DD-PBE0 on HSE06 geometries run on wurtzite GaN [P63mc], Ca on Ga's site next to Mn on Ga's site, charge +1, spin 1, about Cs symmetry, nucleus: Ga with 4 N at 1.92 to 2.02 Å, 3.17 Å from the atom with the most spin, mean of 2 alike finished: nuclear quadrupole coupling constant (NQCC) of gallium-69 = 23.0 MHz, N↑ − N↓ in the atom's Voronoi cell = 0.008 electrons